First-principles data

baddeleyite (zirconium(IV) oxide), F–F complex (F_O–F_i), charge -1, spin 1/2, on the O site with 3 Zr at a mean 2.09 Å, about C1 symmetry, nucleus: Zr with 6 O at 2.13 to 2.30 Å and 2 F at 2.31 to 2.52 Å, with the most spin by HSE06 (remark: hardly checked against measurements for such a metal; much of the isotropic part may be the PAW potential's error; the isotropic part is numerically unsure by about 3 MHz; the orbital term is left out, and may be large; the isotropic part lacks core polarization) → principal ⁹¹Zr hyperfine value (smallest in size) 69.1 MHz, principal ⁹¹Zr hyperfine value (middle in size) 104 MHz, principal ⁹¹Zr hyperfine value (largest in size) 127 MHz